Computed values

Rb2NaYCl6 (space group P21/c) by r2SCAN+rVV10 => effective hole mass along the ab-plane normal 3.9 m_e, b-axis hole effective mass 7.0 m_e, effective hole mass parallel to a 7.1 m_e
trigonal LiMnFeF$_{6}$ (space group P321) by r2SCAN+U => ab-plane hole mass 14 m_e, hole effective mass along c 6.7 m_e
rhombohedral Rb$_{4}$PbBr$_{6}$ (space group R$\bar{3}$c) by r2SCAN+rVV10 => ab-plane hole mass 4.1 m_e, hole effective mass along c 3.3 m_e
monoclinic C$_{16}$H$_{24}$Cl$_{4}$CuN$_{2}$ (space group C2) by r2SCAN+rVV10 => b-axis hole effective mass 8.3 m_e
Sc4OsCl4 (space group C2/c) by DFT (r2SCAN) => hole effective mass along c 1.3 m_e, b-axis hole effective mass 31 m_e, effective hole mass parallel to a 32 m_e
monoclinic Rb$_{3}$PrNd$_{2}$S$_{6}$ (space group C2/m) by r2SCAN+rVV10 => b-axis hole effective mass 0.73 m_e, effective hole mass parallel to a 0.73 m_e, effective hole mass along the ab-plane normal 3.9 m_e
orthorhombic Tl$_{3}$NbSe$_{2}$S$_{2}$ (space group Fmm2) by r2SCAN+rVV10 => effective hole mass parallel to a 0.33 m_e, hole effective mass along c 0.75 m_e, b-axis hole effective mass 1.3 m_e
monoclinic BaAgMgCl$_{6}$ (space group C2) by r2SCAN+rVV10 => b-axis hole effective mass 2.0 m_e, valence-band hole effective mass at an angle of 3° to a 14 m_e
monoclinic C$_{6}$H$_{16}$Ag$_{2}$Cl$_{4}$N$_{2}$ (space group P2$_{1}$/c) by r2SCAN+rVV10 => b-axis hole effective mass 2.5 m_e, hole effective mass along c 4.2 m_e
monoclinic BeP$_{2}$ (space group P2$_{1}$/c) by DFT (r2SCAN) => hole effective mass along c 0.21 m_e, m$_{h}$* normal to the bc plane 0.66 m_e, b-axis hole effective mass 3.7 m_e
trigonal TlNiSbCl$_{6}$ (space group P312) by r2SCAN+U+rVV10 => ab-plane hole mass 2.5 m_e, hole effective mass along c 2.1 m_e
orthorhombic CaCl2 (space group Pnnm) by r2SCAN+rVV10 => b-axis hole effective mass 2.4 m_e, hole effective mass along c 4.7 m_e, effective hole mass parallel to a 6.8 m_e
CaLaMgTaO6 (space group Pc) by DFT (r2SCAN) => effective mass of holes in a direction inclined at 27° to [101] 5.2 m_e, effective mass of holes in a direction inclined at 9° to [10$\bar{1}$] 8.4 m_e, b-axis hole effective mass 10 m_e
hexagonal C$_{3}$H$_{3}$Br$_{2}$Cu$_{2}$N$_{3}$ (space group P6$_{3}$mc) by r2SCAN+rVV10 => hole effective mass along c 3.0 m_e
rhombohedral Na$_{2}$LiCrBr$_{6}$ (space group R3) by r2SCAN+U+rVV10 => ab-plane hole mass 3.1 m_e, hole effective mass along c 48 m_e
trigonal CsNaTiBr$_{6}$ (space group P312) by r2SCAN+rVV10 => ab-plane hole mass 15 m_e, hole effective mass along c 28 m_e
C11H15CrN2O10 (space group C2/c) by r2SCAN+rVV10 => hole effective mass along c 4.1 m_e, b-axis hole effective mass 31 m_e, m$_{h}$* normal to the bc plane 34 m_e
orthorhombic TlFeMo$_{2}$O$_{8}$ (space group Pnma) by r2SCAN+U => hole effective mass along c 2.7 m_e, effective hole mass parallel to a 6.9 m_e, b-axis hole effective mass 12 m_e
tetragonal GaNbVO$_{6}$ (space group P4$_{2}$nm) by r2SCAN+U => ab-plane hole mass 10 m_e
monoclinic SbTeI (space group C2/m) by r2SCAN+rVV10 => hole effective mass at 12° from the normal to the bc plane 0.66 m_e, b-axis hole effective mass 0.75 m_e, effective mass of holes at 12° to the c-axis 1.2 m_e
triclinic C$_{8}$H$_{5}$F$_{3}$N$_{2}$O (space group P$\bar{1}$) by r2SCAN+rVV10 => effective mass of holes in a direction inclined at 5° to [011] 2.2 m_e, effective mass of holes in a direction inclined at 16° to [1$\bar{1}$1] 3.9 m_e, hole effective mass at 11° from the normal to the bc plane 6.6 m_e
triclinic C$_{15}$H$_{9}$NO$_{6}$ (space group P$\bar{1}$) by r2SCAN+rVV10 => effective mass of holes in a direction inclined at 18° to [1$\bar{1}$0] 3.2 m_e, effective mass of holes in a direction inclined at 19° to [110] 4.0 m_e, m$_{h}$ at 11° to the (001) plane normal 31 m_e
MoTe2 (space group P-6m2) by r2SCAN+rVV10 => ab-plane hole mass 0.76 m_e, hole effective mass along c 5.6 m_e
moganite-type AlPO$_{4}$ (space group P2/c) by DFT (r2SCAN) => valence-band hole effective mass at an angle of 14° to a 5.3 m_e, b-axis hole effective mass 12 m_e, m$_{h}$ at 14° to the (001) plane normal 19 m_e
post-titanite CaGe$_{2}$O$_{5}$ by DFT (r2SCAN) => hole effective mass along c 4.3 m_e, b-axis hole effective mass 5.1 m_e, effective hole mass parallel to a 24 m_e
monoclinic Li$_{2}$Cd$_{3}$Br$_{8}$ (space group C2/m) by r2SCAN+rVV10 => hole effective mass at 19° from the normal to the bc plane 0.91 m_e, effective mass of holes at 19° to the c-axis 4.2 m_e, b-axis hole effective mass 4.9 m_e
monoclinic Cs4UCl7 (space group C2/m) by r2SCAN+U => b-axis hole effective mass 9.4 m_e
tetragonal Tl$_{2}$CdGeTe$_{4}$ (space group I$\bar{4}$2m) by r2SCAN+rVV10 => ab-plane hole mass 0.33 m_e, hole effective mass along c 1.9 m_e
tetragonal Cs$_{2}$KTbF$_{6}$ (space group I4/m) by DFT (r2SCAN) => ab-plane hole mass 18 m_e, hole effective mass along c 26 m_e
tetragonal Ba$_{3}$SrCa$_{2}$Mo$_{2}$O$_{12}$ (space group P$\bar{4}$m2) by DFT (r2SCAN) => ab-plane hole mass 2.5 m_e, hole effective mass along c 2.6 m_e
ZnSb2F8 (space group C2/m) by r2SCAN+rVV10 => b-axis hole effective mass 0.88 m_e, effective mass of holes in a direction inclined at 14° to [101] 5.6 m_e, effective mass of holes in a direction inclined at 19° to [10$\bar{1}$] 6.0 m_e
orthorhombic KGdZnTe$_{3}$ (space group Cmcm) by r2SCAN+rVV10 => effective hole mass parallel to a 0.20 m_e, b-axis hole effective mass 1.8 m_e, hole effective mass along c 2.4 m_e